First-principles data

According to PBE, Ti2GeSi3 [C2] (+1.5% shear strain between [100] and [010]) has a density of states within about 0.2 eV of the Fermi level of 0.377 states/eV per atom, an energy relative to the unstrained cell of 1.103 meV/atom and a shear stress of 1.595 GPa. According to PBEsol, MgNi₄O₈ [R3̄m] has a magnetic moment of 0.15 μB per atom. According to PBEsol, Mg₂Cd₄ZnSe₇ [R3m] has a lattice constant a of 4.228 Å, a lattice constant c of 72.61 Å, a density of 4.947 g/cm³ and a mean distance to the nearest neighbour of 2.566 Å. At the PBE+D3(BJ) level, tantalum(IV) sulfide [R3̄m] ((0001)-plane biaxial strain: -1.5%, cell clamped out of plane) shows a mean distance to the nearest neighbour of 2.456 Å, a shortest distance from Ta to its first shell of neighbours of 2.455 Å and a longest distance from Ta to its first shell of neighbours of 2.458 Å.